formula  space group  system  theory  remark  result  experiment
TiNi2Si3  I4/mmm  -  AM05  doubtful: it includes the strain energy of another functional's geometry  ΔHf -0.63 eV atom⁻¹  -
Cu4Zn2Sn2CSe7  Cm, monoclinic  far pair  WC  doubtful: it includes the strain energy of another functional's geometry  E(pair) − E(isolated defects) -0.127 eV  -
TiCo2Si  -  film, in (110) orientation,, about 8 Å thick, with Rh for the outermost Co  HSE06  doubtful  density of electronic states g(E) within roughly 0.2 eV on either side of the Fermi level 0.260 states/eV per atom; largest atomic spin magnetic moment 1.537 μ_B  -
Mg3Sn2ZnO6  Pm  N substituting for O (next to 1 Mg and 3 Sn), 1 in 24  rVV10  -  total magnetization of the cell 0.985 μ_B; largest atomic spin magnetic moment 0.303 μ_B  -
Pt5NiAs  Pmmm  -  PBEsol+DMFT  -  largest persistent d-electron local moment in the paramagnet 0.597 μ_B; largest instantaneous d-shell magnetic moment 1.071 μ_B  -
La6IrTe2  P31m, trigonal  substitutional phosphorus on the tellurium site, 1 in 6  r²SCAN  -  ΔE_sub 0.55 eV  -
InAl2AsSb2  P1, triclinic  -  r²SCAN  -  lattice parameter along the a axis 4.333 Å; unit cell dimension b 7.521 Å; lattice constant c 11.49 Å  -
Co (0001)  P6/mmm, hexagonal  11.2 Å film  PBEsol  -  surface energy 3.18 J m⁻²  Co (phase not stated): mean surface energy = 2.282 J/m² (high temperature, printed temperature unit doubtful)
MoCr7  R-3m  Fe substituting for Cr (site 3 of 3), 1 in 28  PET-OMat-S (machine-learned potential)  -  ΔE_sub 0.36 eV  -
Ta2V3Co  R-3m, rhombohedral  neutral vacancy on the vanadium sublattice, 24-atom cell  HSE06  -  density of electronic states g(E) within roughly 0.4 eV on either side of the Fermi level 0.688 states/eV per atom  -
ScZrS3  P-6c2  -  HSE06  -  density of electronic states g(E) within roughly 0.4 eV on either side of the Fermi level 0.208 states/eV per atom  -
MgV3O4F4  Pm  -  r²SCAN  -  onset energy of strong light absorption (abs. coeff. 10/μm) 0.608 eV; spectral reflectance at 589 nm 2.146 %; refractive index at 589 nm 1.309; optical constant k at λ = 589 nm 0.138; refractive index at 193 nm 1.982; optical constant k at λ = 193 nm 0.737  -